Simulation summary

hexagonal Mn3Ge (P63/mmc); r2SCAN meta-GGA; local magnetic moment on Ge: -0.07 μ_B